Computed values

Calculations on monoclinic LaPdGa in C2/m, No. 12 with DFT-PBEsol yield a mean atomic volume of 21 A^3/atom.

Calculations on tetragonal Mg2SiSe4 in I-42m, No. 121 with SevenNet-0 (machine-learned potential) yield a mean atomic volume of 28 A^3/atom.

With SevenNet-0+D3(BJ) (machine-learned potential), we obtain for SrCaCdAsP in Cmc21 a mean atomic volume of 25 A^3/atom.

With SCAN, we obtain for orthorhombic MgPtPdSi in Pmmm, No. 47 a mean atomic volume of 14 A^3/atom.